Computed values

r²SCAN gives the P21/c monoclinic phase of ZrO₂ with Mg dopants at 3.12% of cation sites and charge-neutralizing O vacancies at 1.56% of sites (clamped to the polar phase's (001) plane at +3% biaxial strain, in its own lowest orientation, one quasi-random Zr31MgO63 cell) (remark: not checked against measurements) a relative energy with respect to the ferroelectric Pca2_1 film of -106.3 meV per formula unit.

PBEsol predicts that monoclinic (P21/c) ZrO2 with Sr on 3.12% of the cation sites and compensating vacancies on 1.56% of the O sites (clamped to the polar phase's (001) plane at +2% biaxial strain, in its own lowest orientation, one quasi-random Zr31SrO63 cell) (remark: not checked against measurements) has a relative energy with respect to the ferroelectric Pca2_1 film of -68.1 meV per formula unit.

HSE06 on r²SCAN+rVV10 geometries gives the P21/c monoclinic phase of Hf₀.₅Zr₀.₅O₂ with La dopants at 6.25% of cation sites and charge-neutralizing O vacancies at 1.56% of sites (clamped to the polar phase's (001) plane at -3% biaxial strain, in its own lowest orientation, one quasi-random Hf15Zr15La2O63 cell) (remark: not checked against measurements) a relative energy with respect to the ferroelectric Pca2_1 film of -20.6 meV per formula unit.

HSE06 on r²SCAN+rVV10 geometries gives the non-polar Pbcn phase of HfO₂ (clamped to the polar phase's (001) plane at +2% biaxial strain, in its own lowest orientation) (remark: not checked against measurements) a relative energy with respect to the ferroelectric Pca2_1 film of 47.3 meV per formula unit.